Relaxed structures from a DFT study of BH2 adsorbed on Ru(10-15) precovered with 11.8 B per nm²

They can include metastable forms and reference structures, such as a clean host or a free molecule. Learned potentials proposed many of the starting structures, and made any amorphous part.

A slab (B17H2Ru80), relaxed in rev-vdW-DF2 with the first 40 atoms held:
99
Lattice="12.5651 0 0 -1.1695 10.7792 0 0 0 22.5" pbc="T T F"
Ru 6.883 0.747 6
Ru 6.591 3.442 6
Ru 6.299 6.136 6
Ru 6.006 8.831 6
Ru 0.308 0.034 6.134
Ru 0.016 2.728 6.134
Ru -0.276 5.423 6.134
Ru -0.569 8.118 6.134
Ru 4.544 1.856 6.804
Ru 4.252 4.551 6.804
Ru 3.96 7.246 6.804
Ru 3.667 9.941 6.804
Ru 10.535 1.143 6.937
Ru 10.242 3.838 6.937
Ru 9.95 6.533 6.937
Ru 9.657 9.227 6.937
Ru 2.498 0.271 7.607
Ru 2.205 2.966 7.607
Ru 1.913 5.661 7.607
Ru 1.621 8.355 7.607
Ru 8.196 2.252 7.741
Ru 7.903 4.947 7.741
Ru 7.611 7.642 7.741
Ru 7.318 10.337 7.741
Ru 0.159 1.381 8.411
Ru -0.134 4.075 8.411
Ru -0.426 6.77 8.411
Ru -0.718 9.465 8.411
Ru 6.149 0.667 8.544
Ru 5.857 3.362 8.544
Ru 5.564 6.057 8.544
Ru 5.272 8.752 8.544
Ru 10.385 2.49 9.214
Ru 10.092 5.185 9.214
Ru 9.8 7.88 9.214
Ru 9.508 10.574 9.214
Ru 3.81 1.777 9.348
Ru 3.518 4.471 9.348
Ru 3.225 7.166 9.348
Ru 2.933 9.861 9.348
Ru 8.281 0.909 10.022
Ru 8.009 3.596 9.98
Ru 7.713 6.303 10.018
Ru 7.431 8.987 9.987
Ru 1.446 2.898 10.142
Ru 1.163 5.566 10.145
Ru 0.85 8.277 10.133
Ru 1.779 0.174 10.158
Ru 5.146 10.139 10.796
Ru 5.981 1.996 10.853
Ru 5.714 4.729 10.895
Ru 5.403 7.397 10.881
Ru 12.002 1.297 10.972
Ru 11.691 4.001 10.956
Ru 11.363 6.691 10.956
Ru 11.115 9.381 11
Ru 3.936 0.411 11.608
Ru 3.599 3.108 11.63
Ru 9.358 5.13 11.611
Ru 3.342 5.797 11.57
Ru 9.08 7.811 11.616
Ru 3.014 8.461 11.575
Ru 9.643 2.399 11.675
Ru 8.761 10.502 11.657
Ru 0.907 6.935 12.442
Ru 1.58 1.517 12.491
Ru 0.69 9.524 12.514
Ru 7.459 3.606 12.639
Ru 1.273 4.287 12.597
B 4.774 9.043 12.582
Ru 7.669 0.843 12.745
Ru 6.871 8.906 12.689
B 5.316 3.514 12.929
Ru 7.318 6.274 12.868
B 5.452 5.289 13.027
Ru 11.052 8.039 13.245
Ru 10.847 10.71 13.203
B 10.159 1.058 13.266
Ru 11.698 2.583 13.253
B 9.779 3.649 13.331
Ru 11.294 5.361 13.322
B 9.197 9.371 13.395
B 6.234 2.171 13.52
Ru 4.472 7.191 13.52
B 2.818 0.216 13.564
B 2.499 6.229 13.611
B 9.458 6.527 13.588
B 2.315 7.975 13.642
B 2.402 2.993 13.699
B 8.817 4.946 13.75
B 8.484 7.909 13.776
B 5.54 10.032 13.814
Ru 4.164 1.784 13.909
Ru 3.333 9.819 13.943
Ru 3.699 4.55 13.955
B 5.961 0.67 14.158
B 0.071 4.114 14.344
H -0.188 3.005 14.967
H -0.364 5.147 14.987

A slab (B17H2Ru80), relaxed in rev-vdW-DF2 with the first 40 atoms held:
99
Lattice="12.5651 0 0 -1.1695 10.7792 0 0 0 22.5" pbc="T T F"
Ru 6.883 0.747 6
Ru 6.591 3.442 6
Ru 6.299 6.136 6
Ru 6.006 8.831 6
Ru 0.308 0.034 6.134
Ru 0.016 2.728 6.134
Ru -0.276 5.423 6.134
Ru -0.569 8.118 6.134
Ru 4.544 1.856 6.804
Ru 4.252 4.551 6.804
Ru 3.96 7.246 6.804
Ru 3.667 9.941 6.804
Ru 10.535 1.143 6.937
Ru 10.242 3.838 6.937
Ru 9.95 6.533 6.937
Ru 9.657 9.227 6.937
Ru 2.498 0.271 7.607
Ru 2.205 2.966 7.607
Ru 1.913 5.661 7.607
Ru 1.621 8.355 7.607
Ru 8.196 2.252 7.741
Ru 7.903 4.947 7.741
Ru 7.611 7.642 7.741
Ru 7.318 10.337 7.741
Ru 0.159 1.381 8.411
Ru -0.134 4.075 8.411
Ru -0.426 6.77 8.411
Ru -0.718 9.465 8.411
Ru 6.149 0.667 8.544
Ru 5.857 3.362 8.544
Ru 5.564 6.057 8.544
Ru 5.272 8.752 8.544
Ru 10.385 2.49 9.214
Ru 10.092 5.185 9.214
Ru 9.8 7.88 9.214
Ru 9.508 10.574 9.214
Ru 3.81 1.777 9.348
Ru 3.518 4.471 9.348
Ru 3.225 7.166 9.348
Ru 2.933 9.861 9.348
Ru 8.282 0.905 10.02
Ru 8.018 3.595 9.99
Ru 7.709 6.307 10.011
Ru 7.437 8.988 9.996
Ru 1.444 2.89 10.139
Ru 1.165 5.578 10.137
Ru 0.841 8.27 10.125
Ru 1.774 0.177 10.156
Ru 5.14 10.141 10.805
Ru 5.987 1.985 10.857
Ru 5.716 4.752 10.92
Ru 11.355 6.689 10.938
Ru 5.4 7.39 10.873
Ru 12.007 1.309 10.972
Ru 11.688 4.002 10.984
Ru 11.115 9.383 10.989
Ru 3.933 0.395 11.613
Ru 3.582 3.128 11.617
Ru 9.348 5.125 11.611
Ru 3.342 5.784 11.552
Ru 9.083 7.808 11.622
Ru 2.997 8.482 11.573
Ru 9.652 2.399 11.687
Ru 8.761 10.505 11.689
Ru 0.876 6.919 12.446
Ru 1.589 1.533 12.521
Ru 1.256 4.299 12.512
Ru 0.701 9.521 12.501
Ru 7.47 3.583 12.632
B 4.795 8.97 12.561
Ru 7.64 0.829 12.711
Ru 6.899 8.902 12.708
B 5.31 3.442 12.86
Ru 7.353 6.245 13.018
B 5.545 5.19 13.065
B 10.328 1.12 13.243
Ru 11.78 2.658 13.204
Ru 11.327 5.322 13.245
Ru 11.072 8.026 13.246
Ru 10.893 10.715 13.204
B 9.848 3.616 13.391
B 9.23 9.363 13.397
B 6.237 2.153 13.523
B 2.809 0.21 13.577
B 2.455 6.168 13.575
B 9.521 6.505 13.572
Ru 4.423 7.178 13.616
B 2.31 7.933 13.627
B 2.337 3.024 13.72
B 8.885 4.912 13.769
B 8.549 7.9 13.794
B 5.514 10.017 13.768
Ru 4.149 1.791 13.898
Ru 3.731 4.552 13.939
Ru 3.323 9.805 13.928
B 5.93 0.65 14.129
B 5.697 5.786 14.692
H 5.065 6.92 15.188
H 6.141 5.306 15.696

A slab (B17H2Ru80), relaxed in rev-vdW-DF2 with the first 40 atoms held:
99
Lattice="12.5651 0 0 -1.1695 10.7792 0 0 0 22.5" pbc="T T F"
Ru 6.883 0.747 6
Ru 6.591 3.442 6
Ru 6.299 6.136 6
Ru 6.006 8.831 6
Ru 0.308 0.034 6.134
Ru 0.016 2.728 6.134
Ru -0.276 5.423 6.134
Ru -0.569 8.118 6.134
Ru 4.544 1.856 6.804
Ru 4.252 4.551 6.804
Ru 3.96 7.246 6.804
Ru 3.667 9.941 6.804
Ru 10.535 1.143 6.937
Ru 10.242 3.838 6.937
Ru 9.95 6.533 6.937
Ru 9.657 9.227 6.937
Ru 2.498 0.271 7.607
Ru 2.205 2.966 7.607
Ru 1.913 5.661 7.607
Ru 1.621 8.355 7.607
Ru 8.196 2.252 7.741
Ru 7.903 4.947 7.741
Ru 7.611 7.642 7.741
Ru 7.318 10.337 7.741
Ru 0.159 1.381 8.411
Ru -0.134 4.075 8.411
Ru -0.426 6.77 8.411
Ru -0.718 9.465 8.411
Ru 6.149 0.667 8.544
Ru 5.857 3.362 8.544
Ru 5.564 6.057 8.544
Ru 5.272 8.752 8.544
Ru 10.385 2.49 9.214
Ru 10.092 5.185 9.214
Ru 9.8 7.88 9.214
Ru 9.508 10.574 9.214
Ru 3.81 1.777 9.348
Ru 3.518 4.471 9.348
Ru 3.225 7.166 9.348
Ru 2.933 9.861 9.348
Ru 8.28 0.907 10.019
Ru 8.016 3.597 9.991
Ru 7.704 6.304 10.003
Ru 7.435 8.988 9.994
Ru 1.45 2.887 10.145
Ru 1.163 5.584 10.135
Ru 0.85 8.262 10.128
Ru 1.773 0.176 10.154
Ru 5.981 1.988 10.841
Ru 5.138 10.143 10.805
Ru 5.712 4.731 10.904
Ru 11.359 6.694 10.92
Ru 5.405 7.392 10.887
Ru 11.999 1.308 10.98
Ru 11.69 4.002 10.983
Ru 11.117 9.382 10.999
Ru 3.925 0.411 11.603
Ru 3.591 3.104 11.612
Ru 9.354 5.128 11.609
Ru 3.326 5.79 11.574
Ru 9.084 7.812 11.617
Ru 3.008 8.456 11.585
Ru 9.643 2.401 11.678
Ru 8.759 10.515 11.67
Ru 1.574 1.527 12.517
Ru 1.268 4.24 12.456
Ru 0.704 9.547 12.476
Ru 7.457 3.604 12.637
Ru 0.923 6.904 12.551
B 4.79 8.999 12.58
Ru 7.628 0.855 12.713
Ru 6.885 8.916 12.698
B 5.303 3.527 12.945
Ru 7.309 6.267 12.869
B 5.45 5.28 13.06
Ru 11.754 2.635 13.207
Ru 10.858 10.736 13.212
B 10.275 1.114 13.26
Ru 11.284 5.261 13.325
Ru 10.998 8.082 13.333
B 9.785 3.594 13.384
B 9.16 9.384 13.392
B 6.215 2.186 13.522
B 9.447 6.494 13.547
Ru 4.461 7.164 13.538
B 2.798 0.214 13.587
B 2.356 7.984 13.642
B 8.829 4.914 13.748
B 2.521 6.223 13.679
B 2.259 2.987 13.795
B 8.499 7.896 13.77
B 5.518 10.048 13.782
Ru 4.128 1.796 13.891
Ru 3.627 4.512 13.92
Ru 3.327 9.827 13.93
B 5.928 0.683 14.135
B -0.27 6.782 14.334
H -0.435 5.678 14.982
H -0.648 7.824 14.991

A slab (B17H2Ru80), relaxed in rev-vdW-DF2 with the first 40 atoms held:
99
Lattice="12.5651 0 0 -1.1695 10.7792 0 0 0 22.5" pbc="T T F"
Ru 6.883 0.747 6
Ru 6.591 3.442 6
Ru 6.299 6.136 6
Ru 6.006 8.831 6
Ru 0.308 0.034 6.134
Ru 0.016 2.728 6.134
Ru -0.276 5.423 6.134
Ru -0.569 8.118 6.134
Ru 4.544 1.856 6.804
Ru 4.252 4.551 6.804
Ru 3.96 7.246 6.804
Ru 3.667 9.941 6.804
Ru 10.535 1.143 6.937
Ru 10.242 3.838 6.937
Ru 9.95 6.533 6.937
Ru 9.657 9.227 6.937
Ru 2.498 0.271 7.607
Ru 2.205 2.966 7.607
Ru 1.913 5.661 7.607
Ru 1.621 8.355 7.607
Ru 8.196 2.252 7.741
Ru 7.903 4.947 7.741
Ru 7.611 7.642 7.741
Ru 7.318 10.337 7.741
Ru 0.159 1.381 8.411
Ru -0.134 4.075 8.411
Ru -0.426 6.77 8.411
Ru -0.718 9.465 8.411
Ru 6.149 0.667 8.544
Ru 5.857 3.362 8.544
Ru 5.564 6.057 8.544
Ru 5.272 8.752 8.544
Ru 10.385 2.49 9.214
Ru 10.092 5.185 9.214
Ru 9.8 7.88 9.214
Ru 9.508 10.574 9.214
Ru 3.81 1.777 9.348
Ru 3.518 4.471 9.348
Ru 3.225 7.166 9.348
Ru 2.933 9.861 9.348
Ru 8.279 0.907 10.02
Ru 8.015 3.593 9.992
Ru 7.711 6.307 10.019
Ru 7.429 8.992 9.982
Ru 1.774 0.168 10.145
Ru 1.459 2.892 10.146
Ru 1.163 5.572 10.136
Ru 0.849 8.275 10.131
Ru 5.978 1.987 10.836
Ru 5.14 10.138 10.802
Ru 5.717 4.728 10.901
Ru 11.358 6.707 10.935
Ru 5.404 7.39 10.89
Ru 11.996 1.32 10.964
Ru 11.693 3.996 10.984
Ru 11.119 9.363 10.972
Ru 3.925 0.41 11.612
Ru 3.603 3.105 11.617
Ru 9.361 5.127 11.603
Ru 3.331 5.791 11.563
Ru 9.083 7.82 11.606
Ru 3.011 8.461 11.578
Ru 9.646 2.406 11.688
Ru 8.751 10.516 11.684
Ru 0.898 6.882 12.442
Ru 1.593 1.536 12.489
Ru 1.256 4.276 12.487
Ru 7.455 3.61 12.642
B 4.794 8.995 12.585
Ru 0.719 9.509 12.639
Ru 7.621 0.855 12.703
Ru 6.884 8.914 12.704
Ru 7.329 6.269 12.864
B 5.304 3.548 12.955
B 5.449 5.298 13.059
B 10.314 1.138 13.227
Ru 11.768 2.675 13.213
Ru 11.327 5.333 13.241
Ru 10.873 10.709 13.244
Ru 11.048 8 13.303
B 9.843 3.631 13.386
B 9.202 9.339 13.36
B 6.213 2.191 13.513
Ru 4.438 7.16 13.533
B 2.844 0.237 13.586
B 9.479 6.488 13.591
B 2.296 7.969 13.61
B 8.832 4.915 13.747
B 2.462 6.225 13.662
B 2.268 2.997 13.773
B 8.507 7.878 13.775
B 5.526 10.047 13.788
Ru 4.133 1.815 13.904
Ru 3.624 4.53 13.923
Ru 3.347 9.822 13.935
B 5.927 0.683 14.124
B -0.413 9.507 14.503
H -1.096 10.649 14.872
H -0.062 9.098 15.58

A slab (B17H2Ru80), relaxed in rev-vdW-DF2 with the first 40 atoms held:
99
Lattice="12.5651 0 0 -1.1695 10.7792 0 0 0 22.5" pbc="T T F"
Ru 6.883 0.747 6
Ru 6.591 3.442 6
Ru 6.299 6.136 6
Ru 6.006 8.831 6
Ru 0.308 0.034 6.134
Ru 0.016 2.728 6.134
Ru -0.276 5.423 6.134
Ru -0.569 8.118 6.134
Ru 4.544 1.856 6.804
Ru 4.252 4.551 6.804
Ru 3.96 7.246 6.804
Ru 3.667 9.941 6.804
Ru 10.535 1.143 6.937
Ru 10.242 3.838 6.937
Ru 9.95 6.533 6.937
Ru 9.657 9.227 6.937
Ru 2.498 0.271 7.607
Ru 2.205 2.966 7.607
Ru 1.913 5.661 7.607
Ru 1.621 8.355 7.607
Ru 8.196 2.252 7.741
Ru 7.903 4.947 7.741
Ru 7.611 7.642 7.741
Ru 7.318 10.337 7.741
Ru 0.159 1.381 8.411
Ru -0.134 4.075 8.411
Ru -0.426 6.77 8.411
Ru -0.718 9.465 8.411
Ru 6.149 0.667 8.544
Ru 5.857 3.362 8.544
Ru 5.564 6.057 8.544
Ru 5.272 8.752 8.544
Ru 10.385 2.49 9.214
Ru 10.092 5.185 9.214
Ru 9.8 7.88 9.214
Ru 9.508 10.574 9.214
Ru 3.81 1.777 9.348
Ru 3.518 4.471 9.348
Ru 3.225 7.166 9.348
Ru 2.933 9.861 9.348
Ru 8.28 0.904 10.019
Ru 8.014 3.593 9.991
Ru 7.709 6.3 10.009
Ru 7.432 8.992 9.989
Ru 1.769 0.186 10.124
Ru 1.448 2.899 10.149
Ru 1.165 5.569 10.125
Ru 0.856 8.275 10.137
Ru 5.98 1.989 10.842
Ru 5.136 10.139 10.805
Ru 5.716 4.729 10.909
Ru 11.36 6.681 10.937
Ru 5.398 7.393 10.893
Ru 12.007 1.295 10.978
Ru 11.698 4.014 10.992
Ru 11.11 9.397 10.98
Ru 3.913 0.407 11.606
Ru 3.601 3.097 11.611
Ru 9.357 5.128 11.601
Ru 3.346 5.801 11.564
Ru 9.059 7.807 11.609
Ru 3.001 8.458 11.588
Ru 9.645 2.4 11.682
Ru 8.763 10.511 11.676
Ru 1.579 1.536 12.509
Ru 1.25 4.277 12.512
Ru 0.891 6.913 12.487
Ru 7.468 3.601 12.643
B 4.804 8.962 12.575
Ru 0.714 9.53 12.56
Ru 7.632 0.849 12.717
Ru 6.896 8.918 12.696
B 5.311 3.551 12.927
Ru 7.33 6.261 12.89
B 5.423 5.325 13.022
Ru 11.765 2.652 13.2
Ru 10.852 10.751 13.23
B 10.274 1.12 13.258
Ru 11.306 5.292 13.265
Ru 11.049 8.027 13.316
B 9.83 3.62 13.38
B 9.22 9.361 13.377
B 6.211 2.189 13.505
B 9.493 6.492 13.538
B 2.801 0.243 13.593
B 2.479 6.146 13.587
Ru 4.399 7.167 13.576
B 8.837 4.916 13.744
B 2.291 7.931 13.684
B 2.284 3.002 13.768
B 8.527 7.891 13.759
B 5.512 10.035 13.773
Ru 4.132 1.799 13.892
Ru 3.331 9.824 13.908
Ru 3.665 4.506 13.957
B 5.921 0.677 14.111
B 0.442 8.203 14.305
H -0.822 8.01 14.879
H 0.969 8.225 15.401
